Simulation summary

charge-compensated Y/Si co-doped polar orthorhombic ZrO2 (Pca2_1) with Y on 6.25% and Si on 3.12% of cation sites and vacancies on 1.56% of O sites (stress-free, one Zr29Y2SiO63 SQS, monodomain, 1 = long axis, 3 = polarization direction with fluorite as the nonpolar reference) was studied in r2SCAN+rVV10 (remark: functionals disagree widely), where its clamped-ion contribution to the piezoelectric constant e33 equals 0.59 C/m2 and its internal-strain contribution to the piezoelectric constant e33 equals -1.35 C/m2.
Within PBEsol, hafnium-alloyed rutile TiO2 containing 1 Hf in place of Ti per 8 formula units ((110) film clamped to the lattice of IrO2, space group Imm2, the ideal rutile cell's axes a ≤ b, single domain at 0 K and fixed strain) (remark: the same calculation in r2SCAN+rVV10 missed its lab check; functionals give different space groups; for one orientation of the dopants; the cell is polar, so this may be a frozen ferroelectric's response; undoped rutile TiO2 comes out much too soft) is found to have a directionally averaged static relative permittivity εr of 195, an out-of-plane ε(0) of 195, an εs along a of 253, a b-axis static dielectric constant of 253 and an εc(0) of 78.5.
[NbO(C3H2O4)(OH)2(H2O)]⁻ in aqueous solution (distorted octahedral, singlet, ligand bound by 2 carboxyl O; ligand, in any protonation state: malonate) was studied in B3LYP-D4/C-PCM with no outer waters, where its highest harmonic vibrational frequency equals 3836 cm^-1.
Within r2SCAN+rVV10, the reaction Hf* + 4 F* + 2 Ga(NMe2)3(g) → Hf vacancy + HfF2(NMe2)2(g) + 2 GaF(NMe2)2(g) at a top Hf atom (originally bonded to 6 F) on HfF4(100) (lateral cell area of 1.52 nm²) (remark: this method missed its lab check on which materials etch) is found to have a ΔE_rxn per atom removed (overall reaction) of 4.43 eV.
gaseous BCl2(StBu) (name: (tert-butanethiolato)dichloroborane) was studied in binary-encounter-Bethe (BEB) theory on Hartree-Fock orbitals with an ωB97M-V threshold (remark: not checked against measurements), where its total electron-impact ionization cross section at 70 eV equals 21.1 Å², its total electron-impact ionization cross section at 100 eV equals 20.4 Å², its total electron-impact ionization cross section at 200 eV equals 16.0 Å², its total electron-impact ionization cross section at 500 eV equals 9.23 Å² and its total electron-impact ionization cross section at 1000 eV equals 5.56 Å².
the gas-phase reaction CH3CH2SH + SiH(NH2)3 → H2 + Si(NH2)3(SCH2CH3) (second reactant: a molecular model of a hydride on nitride; surface modeled: silicon nitride) was studied in transition-state theory with Eckart tunneling on ωB97M-V//ωB97X-D3(BJ) (remark: not checked against measurements), where its log10 of the ratio of reaction rate to collision rate at 100 °C in the high-pressure limit equals -28.1, its log10 of the ratio of reaction rate to collision rate at 200 °C in the high-pressure limit equals -23.5, its log10 of the ratio of reaction rate to collision rate at 300 °C in the high-pressure limit equals -20.6 and its log10 of the ratio of reaction rate to collision rate at 400 °C in the high-pressure limit equals -18.5.
Within rev-vdW-DF2//r2SCAN+rVV10, the etch reaction 1/2 Al2O3(s) + 3 Hhfac(g) → Al(hfac)3(g) + 1.5 H2O(g) of bulk solid Al2O3 [R-3c] (remark: only r2SCAN+rVV10 has a lab check's verdict) is found to have a ΔE_rxn per atom removed (overall reaction) of -0.56 eV.
Within HSE06-D3(BJ)//r2SCAN+rVV10 with a CCSD(T) cluster correction, the etch step (*O)3Zr(OH) + HF(g) + H2O(g) → (*O)3ZrF + H2O(g) + H2O(g) (HF replacing OH, with H2O as the proton's relay; Zr in place of the reacting Si atom) on α-cristobalite SiO2(101) with 4.9 single silanols per nm² (1.63 nm² cell) (remark: r2SCAN+rVV10 missed its lab check on barriers; a barrierless path may exist; a higher saddle may lie on the way; the saddle covers only a later part of the step; the saddle may be that of another motion) is found to have a kinetic barrier from the starting point of the reaction pathway of 0.58 eV, a ΔE‡ measured from the separated reactants of -1.48 eV and an overall barrier height (greatest energy of any state above any preceding one, desorption steps included) of 1.58 eV.
Within optB88-vdW//rev-vdW-DF2, the reaction 5 TaF5(g) + 37/8 Si2Cl6(g) + 111/8 H2(g) → Ta5Si3(s) + 25/4 SiF4(g) + 111/4 HCl(g) (remark: this method missed its lab check, putting depositions too far uphill) is found to have a ΔE_elec of reaction of 13.14 eV, a Gibbs free energy change at 200 °C for gaseous reactants and products each at 1 bar of 6.53 eV, a Gibbs free energy change at 300 °C for gaseous reactants and products each at 1 bar of 5.15 eV and a Gibbs free energy change at 400 °C for gaseous reactants and products each at 1 bar of 3.79 eV.
Within B2GP-PLYP-D3(BJ)//ωB97X-D3(BJ), the gas-phase dissociative electron attachment e⁻ + ZrCl3(OEt) → ZrCl2(OEt) + Cl⁻ (remark: not checked against measurements) is found to have a minimum energy thermochemically required for the reaction at 0 K of 1.54 eV.
Li4Sr3Sb4 [Immm] (r2SCAN-relaxed structure, a < b < c) was studied in r2SCAN + Boltzmann transport with a constant mean free path (remark: this method missed its lab check; without dispersion, so weakly bound layers or chains may lie too far apart; its Fermi surface is small, so slight doping could change this greatly; so anisotropic that a polycrystal's value can lie far from the mean), where its apparent carrier conc. n_Hall at 295 K (from magnitude of avg. RH) equals 0.0693 ×10²² cm⁻³ and its Hall mobility μH at 295 K per nanometer of mean free path equals 5.03 cm²/(V s).
Hf on Ta's site in amorphous Ta36Si14N50 (mean over sites) was studied in RPBE on r2SCAN geometries (remark: not checked against measurements; a learned potential made the glass; only 1 site gave a value), where its substitutional formation energy referenced to bulk Hf and bulk Ta equals -0.63 eV.
Within rev-vdW-DF2, atomic Cl adsorbed on Si-terminated C54-TiSi2(111) precovered with 7.3 Cl per nm² (simulation cell of 1.36 nm² in the surface plane) (remark: this method missed its lab check on clean surfaces; the surface itself rearranges; an adsorbed state may be short-lived; the layer has a lower arrangement that the search missed; may include a further rebuilding of the surface) is found to have an adsorption energy ΔE_ads (exothermic negative) of -3.24 eV and a ΔE_ads relative to the clean surface (positive = weaker adsorption) of 0.05 eV.
An In atom (neighbours O at 2.15, 2.17, 2.21, 2.30, 2.42, 2.46 and 2.58 Å; nearest metal In at 3.08 Å; 4.04 Å from the defect) at an O vacancy (charge +1; the missing O was bonded to 4 In; nearest metals In at 1.9 Å, In at 2.1 Å, In at 2.3 Å, In at 2.5 Å and Ga at 3.4 Å) in a-In-Ga-O (cation ratio In:Ga = 2:1) was studied in HSE06 on r2SCAN geometries (remark: a learned potential made the glass; it may ionize in a larger cell; this form is never the stable one in HSE06), where its s-channel spin population in the atom's projector augmented-wave sphere equals 0.006 electrons, its np↑ − np↓ within the atomic PAW sphere equals 0.000 electrons and its local d spin magnetization in the PAW sphere equals 0.000 electrons.
Within optB88-vdW//r2SCAN+rVV10, the reaction Hf(NMe2)4 → Hf(NMe2)3* + NMe2* (Hf(NMe2)4 = tetrakis(dimethylamido)hafnium) at a full inhibitor layer of bis(dimethylamino)dimethylsilane (bound by SiMe2(NMe2)2 → SiC6H17N2* + ½ H2; 1.9 per nm²) on Ru (0001), bare (lateral cell area: 1.57 nm²) (remark: not checked against measurements; from a constrained structure, not a true saddle; the inhibitors move aside, over an unknown barrier) is found to have a transition-state energy referenced to the reactants at infinite separation of 1.74 eV, an activation energy from the adsorbed state of 2.62 eV and a ΔETS = ETS(with inhibitor) − ETS(without inhibitor), best site on each surface of 4.30 eV.
B on the Si site at the (110) twin boundary in MnP-type NiSi (solute on the Si site 1.0 Å away from the interface plane, boundary area of 0.68 nm² per solute atom) was studied in r2SCAN (remark: not checked against measurements), where its solute segregation energy, referenced to a substitutional site in bulk NiSi (negative values favour segregation) equals -0.39 eV.
An O atom (bonded to 3 In and 1 Ga; 2.95 Å from the defect) at an O vacancy holding two H (charge +2; as one H on metal and a hydroxyl; the missing O was bonded to 4 In; nearest metals In at 2.0 Å, In at 2.3 Å, In at 2.4 Å, In at 2.7 Å and In at 3.6 Å) in amorphous oxide with a metal composition of In:Ga:Zn = 2:1:1 was studied in r2SCAN (remark: such values missed their lab check; a learned potential made the glass), where its ¹⁷O C_Q equals 2.75 MHz and its EFG asymmetry parameter η equals 0.83.
Within rev-vdW-DF2, NH2 adsorbed on Si-terminated ZrSi2(021) (axes c < a < b) is found to have a d_min(N–Si), adsorbate N to surface Si of 1.83 Å, a d_min(N–Zr), adsorbate N to surface Zr of 2.36 Å and a N–H bond length in the adsorbate of 1.02 Å.
Within scalar-relativistic r2SCAN, an isolated pair of neutral Li and N atoms (lowest electronic state found, spin-unrestricted) is found to have a number of unpaired electrons (nα − nβ) at r = 0.05 Å of 0.00, a number of unpaired electrons (nα − nβ) at r = 0.07 Å of 0.00, a number of unpaired electrons (nα − nβ) at r = 0.1 Å of 0.00, a number of unpaired electrons (nα − nβ) at r = 0.125 Å of 0.00, a number of unpaired electrons (nα − nβ) at r = 0.15 Å of 0.00 and a number of unpaired electrons (nα − nβ) at r = 0.2 Å of 0.00.
the aqueous equilibrium [Cu(HSO4)(H2O)5]⁺ ⇌ [Cu(SO4)(H2O)5] + H⁺ (ligand, in any protonation state: sulfate) was studied in ωB97M-V/C-PCM//B3LYP-D4 with no outer waters and a literature proton hydration energy (remark: the same calculation in ωB97M-V/SMD missed its lab check), where its pK_a at 25 °C equals -4.2.
TiCl4 on TiN(111) covered by a full layer of O at the positions the next N atoms would take (adsorbed without dissociation, 1.08/nm²) was studied in vdW-DF2 (remark: not checked against measurements; an idealized termination), where its adsorbate binding energy Eb (more negative = stronger binding) equals -0.42 eV.
Within ωB97M-V//ωB97X-D3(BJ), the SiH3⁻ + ZrCl3 fragmentation channel in DEA to gaseous Zr(SiH3)Cl3 (remark: not checked against measurements) is found to have a minimum energy thermochemically required for the reaction at 0 K of 0.89 eV.
Within ωB97M-V//PBE0-D3(BJ), the gas-phase reaction Zr(NH2)2(NMe2)2 → Zr(NH2)(NMe2)2 + NH2 (remark: not checked against measurements) is found to have a bond-breaking enthalpy at 298 K of 417.8 kJ mol⁻¹, a ΔrG (298 K, 1 bar) of 373 kJ mol⁻¹, a ΔrG (500 K, 1 bar) of 343 kJ mol⁻¹ and a ΔrG (700 K, 1 bar) of 314 kJ mol⁻¹.
An O atom (neighbours Ga at 1.93 Å (which has 5 O), In at 2.08 Å (4 O), In at 2.24 Å (6 O), In at 2.30 Å (5 O); 2.91 Å from the defect) at an O vacancy (charge +1; the missing O was bonded to 3 In; nearest metals In at 2.1 Å, In at 2.3 Å, In at 2.4 Å, In at 2.8 Å and Ga at 3.7 Å) in a-In-Ga-O (cation ratio In:Ga = 3:1) was studied in r2SCAN (remark: a learned potential made the glass; it may ionize in a larger cell; this form is never the stable one in HSE06), where its s-channel spin population in the atom's projector augmented-wave sphere equals 0.007 electrons and its np↑ − np↓ within the atomic PAW sphere equals 0.056 electrons.